{"formula": "NiRh2B2", "sg": "C2/c", "xc": "r2SCAN", "reflectivity at 450 nm [%]": 46, "reflectivity at 550 nm [%]": 54, "reflectivity at 633 nm [%]": 56, "reflectivity at 650 nm [%]": 56}
{"formula": "C6H16Cu2F4N2O6P2", "sg": "P21/c", "xc": "HSE06", "largest sphere-integrated Cu moment magnitude [μB]": 0.79}
{"formula": "Y2Pd2Ga", "sg": "Immm", "xc": "r2SCAN", "width of the hyperbolic region [eV]": 0.00, "mean interband ε″ (800–2500 nm)": 32}
{"formula": "CeRuH5", "sg": "Immm", "xc": "r2SCAN", "ωp [eV]": 1.53, "RMS Fermi velocity [×10⁵ m/s]": 1.19, "electrical resistivity times electron MFP [×10⁻¹⁶ Ω m²]": 53.1, "minimum plasma energy ħω_p [eV]": 0.19, "maximum plasma frequency [eV]": 2.57, "product of bulk resistivity and mean free path (ρ0λ) along the optimal axis [×10⁻¹⁶ Ω m²]": 23.0}
{"formula": "AcTeBr", "sg": "Pnma", "xc": "r2SCAN + SOC", "r2SCAN Eg w/ SOC [eV]": 1.21}
{"formula": "Ti5Ga2As2", "sg": "Cmce", "xc": "r2SCAN", "principal EFG component Vzz at the Ga site [×10²¹ V/m²]": 2.74, "ηQ(Ga)": 0.35, "absolute value of the nuclear quadrupole coupling constant of gallium [MHz]": 11.3, "highest nuclear quadrupole resonance frequency of gallium [MHz]": 5.77, "principal EFG component Vzz at the As site [×10²¹ V/m²]": 4.11, "ηQ(As)": 0.68}
{"formula": "Li4PdHfO6", "sg": "C2", "xc": "HSE06", "computed bandgap energy [eV]": 3.55}
{"formula": "PdBr3", "sg": "C2/c", "xc": "r2SCAN+rVV10", "computed bandgap energy [eV]": 0.49}
{"formula": "SrAgSi3", "sg": "I4mm", "xc": "r2SCAN", "mean atomic volume [Å3/atom]": 19.8}
{"formula": "Ba2MnGaS5", "sg": "Cmc21", "xc": "r2SCAN+rVV10", "avg. Bader charge (Ba) [e]": 1.48, "avg. Bader charge (Mn) [e]": 1.35, "avg. Bader charge (Ga) [e]": 1.29, "avg. Bader charge (S) [e]": -1.12}
{"formula": "TiP2S6", "sg": "Fdd2", "xc": "r2SCAN+rVV10", "electron effective mass m* [mₑ]": 4.50}
{"formula": "Ti5VSb2", "sg": "P-4m2", "xc": "r2SCAN", "average Bader volume of Ti [Å^3]": 13.4, "average Bader volume of V [Å^3]": 15.9, "average Bader volume of Sb [Å^3]": 27.8}
{"formula": "C22H24Cd2N6O14", "sg": "P-1", "xc": "r2SCAN+rVV10", "energy above hull (E_hull) [meV/atom]": 176, "E_coh [eV atom⁻¹]": 4.88, "ρ [g cm⁻³]": 2.14}
{"formula": "HfNbRh6", "sg": "P-6m2", "xc": "r2SCAN", "ωp [eV]": 4.95, "RMS Fermi velocity [×10⁵ m/s]": 3.96, "electrical resistivity times electron MFP [×10⁻¹⁶ Ω m²]": 8.97, "minimum plasma energy ħω_p [eV]": 4.82, "maximum plasma frequency [eV]": 5.01, "product of bulk resistivity and mean free path (ρ0λ) along the optimal axis [×10⁻¹⁶ Ω m²]": 8.94}
{"formula": "MoFe2 Laves phase", "sg": "P63/mmc", "xc": "r2SCAN", "elastic tensor component C11 [GPa]": 350, "elastic tensor component C12 [GPa]": 129, "elastic tensor component C13 [GPa]": 126, "elastic tensor component C33 [GPa]": 361, "elastic tensor component C44 [GPa]": 99.4}
{"formula": "Ca2FeNb2O8", "sg": "C2/c", "xc": "HSE06", "computed smallest direct band-gap energy Eg,dir [eV]": 2.90}
{"formula": "C12H13B2N", "sg": "P-1", "xc": "r2SCAN+rVV10 shifted to the HSE06 gap", "lowest photon energy with direct absorption coefficient α_dir ≥ 1 μm⁻¹ [eV]": 3.46, "computed offset of the absorption onset above the band gap [eV]": 0.10, "lowest photon energy with direct absorption coefficient α_dir ≥ 10 μm⁻¹ [eV]": 3.60, "α_dir(589 nm) [per μm]": 0.00, "theoretical maximum power conversion efficiency of a 0.5 μm thick solar cell from direct absorption [%]": 1.3}
{"formula": "FrAcSe2", "sg": "R-3m", "xc": "r2SCAN+rVV10", "Ac 6d PDOS per atom integrated over occupied states": 1.7, "Ac 5f PDOS per atom integrated over occupied states": 0.4, "mean energy of the filled actinium 5f states measured from the valence band edge [eV]": -1.73, "Se 4p PDOS per atom integrated over occupied states": 4.8, "mean energy of the filled selenium 4p states measured from the valence band edge [eV]": -0.82}
{"formula": "LiEuAs", "sg": "Pnma", "xc": "r2SCAN", "elastic tensor component C44 [GPa]": 45.5, "elastic tensor component C55 [GPa]": 33.6, "elastic tensor component C66 [GPa]": 45.4}
{"formula": "YZr3N4", "sg": "Pm-3m", "xc": "r2SCAN", "wavelength of the reflectance dip [nm]": 430, "dip reflectance [%]": 7}
{"formula": "Y5ScSb6", "sg": "C2/m", "xc": "r2SCAN+rVV10", "E_form [eV atom⁻¹]": -1.35}
{"formula": "MgRhGa", "sg": "P-62m", "xc": "r2SCAN", "interband imaginary permittivity ε″ at 3 eV": 9.6, "interband imaginary permittivity ε″ at 5 eV": 6.5}
{"formula": "Sr4Ca4CuCo7O24", "sg": "Cm", "xc": "r2SCAN+U", "E_form [eV atom⁻¹]": -1.83}
{"formula": "Fe4Pd5Pt4", "sg": "I4/m", "xc": "r2SCAN", "Fe local moment [μB]": 3.48, "Pt local moment [μB]": 0.40}